Computed values

crystal  system  functional  remark  equilibrium charge state with EF = E_VBM of Si0.75Ge0.25 [e]  stable defect charge state at EF = EC of Si0.75Ge0.25 [e]
near-interface Si vacancy in SiO2/Si0.75Ge0.25(001) with the Si0.75Ge0.25 strained to match Si  3.5 Å into the Si0.75Ge0.25 from interface 1  HSE06  one site in one model; shallow levels aren't counted; a nearby site is lower; a lower state of another sort isn't counted; includes a wider rearrangement of the stack  0.00  -2